We ran rev-vdW-DF2 on NHNH adsorbed on the Ru(10-15) surface and found that its shortest N-Ru distance (adsorbate N, surface Ru) is 2.07 Å, its N–H bond length in the adsorbate is 1.03 Å and its length of the N–N bond in the adsorbed state is 1.43 Å.
We ran B2GP-PLYP-D3(BJ)//ωB97X-D3(BJ) on the MoOCl<sub>2</sub> + Cl⁺ + 2e⁻ channel in the electron ionization of gas-phase MoOCl<sub>3</sub> (remark: not checked against measurements) and found that its thermochemical threshold at 0 K is 16.33 eV.
We ran r²SCAN on interfacial Ta in the Ru(0001)/N-TiN(111) coincidence interface (N-terminated TiN) (1 solute per 1.01 nm², 16:13 surface unit cell match, twist angle 13.9°, TiN strain 0.3% and 0.3%) (remark: this method missed its lab check; an idealized interface, with no sites tried inside the TiN) and found that its change in Griffith work of interfacial separation per solute atom (Rice-Wang, negative if embrittling), solute on the TiN fracture surface is 0.35 eV and its shift in the work of separation per unit interface area due to segregation, for cleavage leaving the solute on TiN is 0.06 J/m2.
We ran HISS + transition-state theory with r2SCAN prefactors on an O vacancy holding two H in amorphous InGaZnO4 of low density (4.75 g/cm³) (mean over sites) (remark: a learned potential made the glass; not checked against measurements; a larger cell would probably lower r2SCAN's barrier at some sites) and found that its log₁₀(k/s⁻¹), 2 M–H → M–H + hydroxyl via the lowest barrier, charge state 0, 100 °C is -7.6, its log₁₀(k/s⁻¹), 2 M–H → M–H + hydroxyl via the lowest barrier, charge state 0, 250 °C is -1.7 and its log₁₀(k/s⁻¹), 2 M–H → M–H + hydroxyl via the lowest barrier, charge state 0, 400 °C is 1.7.
When tetrakis(tert-butoxo)hafnium adsorbed on a full inhibitor layer of butylphosphonic acid (bound by BuPO3H2 + OH* → PC4H10O3* + H2O; 3.4 per nm²) on amorphous SiO<sub>2</sub> film surface with an areal OH density of 4.1/nm² (A = 1.45 nm² per cell) is calculated with r2SCAN+rVV10 (remark: crowded by its periodic images; one patch of a glass that a learned potential made; the slab has a lower form), the shortest H–O distance between the molecule and an inhibitor (H in the molecule, O in the inhibitor) is 2.44 Å, the precursor Hf height above the top non-hydrogen atom of the undisturbed layer is 1.4 Å and the net Bader charge of the adsorbed molecule is 0.03 e.
When gaseous AlCpI2 is calculated with PBE0-D3(BJ), the electric dipole moment is 4.06 D, the E<sub>HOMO</sub> is -6.85 eV, the calculated HOMO–LUMO separation is 5.41 eV, the zero-point vibrational energy (ZPVE) is 227.3 kJ/mol and the standard-state entropy at 298 K is 422 J/(mol K).
When the surface reaction CH<sub>2</sub>(ads) + O(ads) → CH(ads) + OH(ads) on Pt(111) is calculated with harmonic transition-state theory on RPBE//rev-vdW-DF2, the base-10 logarithm of the per-site forward rate constant in s⁻¹ at 200 °C and unit coverages is -0.4, the base-10 logarithm of the per-site forward rate constant in s⁻¹ at 300 °C and unit coverages is 2.0, the base-10 logarithm of the per-site forward rate constant in s⁻¹ at 400 °C and unit coverages is 3.7 and the log10 k<sub>b</sub> (s⁻¹ per site, unit coverages) at 300 °C is -3.6.
We ran PBEsol ΔSCF on r2SCAN+rVV10 geometries on a surface Zn atom (bonded to 4 O; 1.2 Å below the adsorbate-free surface's top heavy atom; one of 2 alike) beside the adsorbed product of the step OH* + aniline → NHPh* + H2O on hydroxyl-terminated wurtzite ZnO(0001) with bridging OH at a surface density of 5.6 nm⁻² (adsorbed at an areal density of 0.92/nm²) (remark: the slab has an unscreened polarization field; the slab's own field lowers the top's lines by roughly 0.2 eV against the substrate's; the product may have lower forms) and found that its E<sub>B</sub>(Zn 2p3/2) − E<sub>B</sub>(substrate Zn 2p3/2) is 0.22 eV.
When the aqueous cleavage of the Si-H bond of Si(GeH3)(OH)2-H (a cluster model of SiGe) by OH⁻ (3 further explicit waters, etchant at 1 mol/L, associative path) is calculated with PBE0-D3(BJ)/SMD//B3LYP-D4 (remark: this method missed its lab check), the Gibbs free energy of association of the separated reactants into the reactant complex at 25 °C is -13.2 kJ/mol, the G(TS1) − G(separated reactants) for Si–O formation at 25 °C is 40.4 kJ/mol, the G<sub>rel</sub> of the intermediate (adduct, 25 °C, separated reactants as reference) is 8.5 kJ/mol, the Gibbs free energy of TS2 (Si–H bond cleavage with H transfer) relative to the separated reactants at 25 °C is 35.7 kJ/mol and the ΔG<sub>PC</sub> relative to isolated reactants (T = 25 °C) is -92.2 kJ/mol.
When a substitutional Fe impurity in diamond cubic silicon (charge +1, spin 3/2, about Cs symmetry, nucleus: Si with 4 Si at 2.35 to 2.38 Å, 3.92 Å from the atom with the most spin) is calculated with PBEsol on HSE06 geometries (remark: not fully relaxed; another electronic state than HSE06's; may be spin-contaminated; not a gapped ground state in this method; sensitive to the k-mesh; the isotropic part lacks core polarization), the ²⁹Si a<sub>iso</sub> is -5.24 MHz and the anisotropic ²⁹Si hyperfine constant b (A∥ = a + 2b) is -1.22 MHz.
When a suspended (111)-oriented film, 0.92 nm in thickness, of cobalt disilicide (space group #225) (9-atomic-layer slab, both surfaces Si-terminated, unrelaxed spacing of 0.77 Å to the subsurface Co layer, T = 300 K, transport along [10-1]) is calculated with RPBE on rescaled r2SCAN geometries (remark: not checked against measurements), the Sharvin conductance per width G<sub>Sh</sub>/W at a Fermi-level offset of -0.2 eV is 12.3 G₀/nm, the Sharvin conductance per width G<sub>Sh</sub>/W at a Fermi-level offset of -0.1 eV is 12.5 G₀/nm, the Sharvin conductance per width G<sub>Sh</sub>/W at a Fermi-level offset of +0.1 eV is 9.72 G₀/nm and the Sharvin conductance per width G<sub>Sh</sub>/W at a Fermi-level offset of +0.2 eV is 7.63 G₀/nm.
When the reaction Zr(acac)* + F* + Hacac(g) → Zr(acac)2* + HF(g) at the added Zr atom (originally bonded to 6 F) on β-ZrF4(100) with one added ZrF4 unit (1.54 nm² cell) is calculated with rev-vdW-DF2//r2SCAN+rVV10 (remark: not checked against measurements), the reaction energy ΔE for taking up the ligand is -0.47 eV.
We ran LAK with a full core hole on r2SCAN geometries on the mean spectrum of 32 random O atoms in amorphous In-Zn-O with In:Zn = 1:3 (non-defective, convolved with a 1 eV broadening function, energies calibrated using the peak observed for ZnO) (remark: such values missed their lab check; a learned potential made the glass) and found that its oxygen K-edge XAS onset (0.25 Mb cross-section threshold) is 531.78 eV, its centroid energy of the O K-edge absorption spectrum between 528 and 548 eV is 538.45 eV and its O K-edge absorption peak energy (single peak) is 534.3 eV.
We ran ωB97X-D3(BJ) on the complexed product pair [SiCl<sub>2</sub>(OCH<sub>3</sub>)(CH<sub>2</sub>CH<sub>2</sub>CH<sub>3</sub>)···SiCl(OSiH<sub>3</sub>)<sub>3</sub>] from the reaction of SiCl<sub>3</sub>(CH<sub>2</sub>CH<sub>2</sub>CH<sub>3</sub>) with Si(OCH<sub>3</sub>)(OSiH<sub>3</sub>)<sub>3</sub> in the gas phase (singlet; second reactant: a molecular model of a methoxy group; surface modeled: silica) and found that its Si-Cl internuclear distance for the bond formed in going from reactants to products is 2.05 Å and its bond order (Mayer) of the Si–Cl bond formed on going from reactants to products is 1.11.
We ran r²SCAN on LuNiSn (space group Pnma) (r2SCAN structure, axes b < a < c) and found that its a-axis ρ₀λ figure of merit in the constant-mean-free-path approximation is 19.5 ×10⁻¹⁶ Ω m², its ρ₀λ product along b (constant mean free path approximation) is 12.1 ×10⁻¹⁶ Ω m², its c-axis ρ₀λ figure of merit in the constant-mean-free-path approximation is 24.0 ×10⁻¹⁶ Ω m² and its ρλ product (constant mean free path, from the direction-averaged conductivity) is 17.1 ×10⁻¹⁶ Ω m².
When the gas-phase reaction CH3C(O)CHO → CH3CO + HCO is calculated with ωB97M-V//PBE0-D3(BJ) (remark: not checked against measurements), the enthalpy change for the reaction at 298 K is 301.0 kJ/mol.
We ran r2SCAN-D4//ωB97X-D3(BJ) on the gas-phase dissociative electron attachment e⁻ + Ga(allyl)Me → Ga(allyl)⁻ (rearranged) + CH3 (remark: not checked against measurements) and found that its thermochemical threshold at 0 K is 0.99 eV.
We ran rev-vdW-DF2 on HCO/C54-TiSi<sub>2</sub>(131) (Si/Ti-terminated, axis convention a < b < c) (remark: this method missed its lab check) and found that its formation energy w.r.t. CH<sub>4</sub>(g) + H<sub>2</sub>O(g) + H<sub>2</sub>(g) is 0.39 eV.
When the gas-phase reaction AlH2(CH3CH(CH3)O) → AlH2(CH3CHO) + CH3 is calculated with r2SCAN-D4//PBE0-D3(BJ) (remark: not checked against measurements), the enthalpy change for the reaction at 298 K is 317.0 kJ/mol.
When a surface Ru atom (bonded to 6 Al and 4 Ru, and to N of the adsorbate; level with the adsorbate-free surface's top heavy atom; one of 2 alike) beside intact adsorbed NH on clean RuAl(110) (adsorbed at an areal density of 1.00/nm²) is calculated with RPBE ΔSCF on r2SCAN+rVV10 geometries (remark: its lab check passed, but had no case like this), the E<sub>B</sub>(Ru 3d5/2) − E<sub>B</sub>(substrate Ru 3d5/2) is 0.34 eV.
When gaseous NiCp⁻ (triplet, anion of: (cyclopentadienyl)nickel) is calculated with ωB97X-D3(BJ) (remark: a ground state's spin is unsure), the zero-point energy correction is 2.187 eV.
When an isolated neutral Ge–Zr atom pair (Φ = V/V<sub>C</sub>, with V<sub>C</sub> the bare-nucleus Coulomb repulsion, lowest electronic state found) is calculated with scalar-relativistic r2SCAN (remark: not checked against measurements), the φ(r = 0.3 Å) is 0.133, the φ(r = 0.35 Å) is 0.105, the φ(r = 0.4 Å) is 0.0829, the φ(r = 0.45 Å) is 0.0666, the φ(r = 0.5 Å) is 0.0547 and the φ(r = 0.6 Å) is 0.0356.
We ran r2SCAN-D4//ωB97X-D3(BJ) on an intermediate of the gas-phase ligand exchange Rh(CH2CHCHCH2)Cp + Al(CH3)3 → Rh(CH2CHCHCH2)(CH3) + Al(CH3)2Cp (spin singlet, original and newly formed bonds coexisting) (remark: not checked against measurements) and found that its enthalpy minus the summed enthalpies of the isolated reactants, all at 298 K is 17.6 kJ/mol.
We ran ωB97X-D3(BJ) on the protolysis reaction MoCl<sub>5</sub>(g) + (CH<sub>3</sub>)<sub>3</sub>CNH<sub>2</sub>(g) → Mo((CH<sub>3</sub>)<sub>3</sub>CNH)Cl<sub>4</sub>(g) + HCl(g) and found that its Δ‡S at 298 K and 1 bar (doublet PES, referenced to separated reactants) is -185.4 J/(mol K) and its ZPVE term in the enthalpy barrier for the doublet channel with respect to infinitely separated reactants is -10.4 kJ/mol.